## MoPt2 (Cmcm), lead dopant on a molybdenum site (Pb_Mo), 1-in-12 replacement
r2SCAN+SOC results
remark: doubtful: it includes the strain energy of another functional's geometry
ΔE_sub: 2.5 eV

## Pt5Pd2Zn (I4/mmm), Al substituting for Pt (next to 8 Pt and 4 Zn), 1 in 25
HSE06 results
ΔE_sub: -2.6 eV

## Cs2KRhF6 (Fm-3m), sodium dopant on a potassium site (Na_K), 1-in-4 replacement
HSE06 results
remark: doubtful: it includes the strain energy of another functional's geometry
ΔE_sub: 0.3 eV

## HfIrRhSn (I-4m2), zirconium dopant on a hafnium site (Zr_Hf), 1-in-8 replacement
mBEEF results
remark: doubtful: it includes the strain energy of another functional's geometry
ΔE_sub: 0.0 eV

## BaCa (R-3m), strontium dopant on a calcium site (Sr_Ca), 1-in-16 replacement
PBEsol results
ΔE_sub: 0.0 eV

## TaNbW4 (P-3m1), zirconium dopant on a tantalum site (Zr_Ta), 1-in-6 replacement
r²SCAN results
ΔE_sub: 0.8 eV

## Zr6PdBi2 (P31m), tin dopant on a bismuth site (Sn_Bi), 1-in-6 replacement
r²SCAN results
ΔE_sub: -0.3 eV

## V3Ir5 (Amm2), rhodium dopant on an iridium site (Rh_Ir) (site 2 of 3), 1-in-20 replacement
PET-OMAD-S (machine-learned potential) results
ΔE_sub: 0.2 eV

## B2 RhAl (Pm-3m), Pt substituting for Rh, 1 in 16
PET-OMat-S (machine-learned potential) results
ΔE_sub: 0.5 eV

## cubic NbC, manganese dopant on a niobium site (Mn_Nb), 1-in-16 replacement
PBEsol results
remark: doubtful
ΔE_sub: 2.7 eV

## SnSi9 (Cm), indium dopant on a silicon site (In_Si) (site 4 of 5), 1-in-45 replacement
r2SCAN+rVV10 results
remark: doubtful
ΔE_sub: 1.0 eV

## CrPO5 (Cc), V substituting for Cr, 1 in 4
r²SCAN results
ΔE_sub: -2.3 eV

## AgNCO (P21/m), mercury dopant on a silver site (Hg_Ag), 1-in-8 replacement
vdW-DF-cx results
remark: doubtful: it includes the strain energy of another functional's geometry
ΔE_sub: 0.8 eV

## PdGa (P213), tin dopant on a gallium site (Sn_Ga), 1-in-16 replacement
PBEsol results
ΔE_sub: 0.4 eV

## Ba2CuO3 (Immm), bromine dopant on an oxygen site (Br_O) (next to 2 Cu), 1-in-15 replacement
PBEsol results
ΔE_sub: 2.4 eV

## Ti4MoC5 (R-3m), nitrogen dopant on a carbon site (N_C) (site 1 of 3), 1-in-20 replacement
PBEsol results
ΔE_sub: -2.2 eV

## Ti2NbMo3 (C2), hafnium dopant on a molybdenum site (Hf_Mo) (next to 6 Mo, 4 Nb and 4 Ti), 1-in-12 replacement
r²SCAN results
ΔE_sub: 0.7 eV

## tetragonal PbTiO3 (P4mm), lutetium dopant on a titanium site (Lu_Ti), 1-in-8 replacement
WC results
remark: doubtful: it includes the strain energy of another functional's geometry
ΔE_sub: 1.6 eV

## TaW3MoN5 (P3m1), oxygen dopant on a nitrogen site (O_N) (site 1 of 5), 1-in-20 replacement
GAM results
remark: doubtful: it includes the strain energy of another functional's geometry
ΔE_sub: -0.4 eV

## Hf4Nb2Al3C3 (C2/c), zinc dopant on an aluminum site (Zn_Al) (site 2 of 2), 1-in-6 replacement
vdW-DF-cx results
remark: doubtful: it includes the strain energy of another functional's geometry
ΔE_sub: 0.6 eV

## Cu2CdSiS2Te2 (C2), antimony dopant on a tellurium site (Sb_Te), 1-in-8 replacement
rVV10 results
remark: doubtful: it includes the strain energy of another functional's geometry
ΔE_sub: 0.9 eV

## CsSiP2O7F (P21), antimony dopant on a phosphorus site (Sb_P) (site 2 of 2), 1-in-8 replacement
optB88-vdW results
remark: doubtful: it includes the strain energy of another functional's geometry
ΔE_sub: 4.9 eV

## Ti2CN (P-1), oxygen dopant on a carbon site (O_C) (site 1 of 2), 1-in-6 replacement
HSE06 results
ΔE_sub: -3.1 eV

## Ti2InN (R-3m), gallium dopant on an indium site (Ga_In), 1-in-7 replacement
mBEEF results
remark: doubtful: it includes the strain energy of another functional's geometry
ΔE_sub: -0.3 eV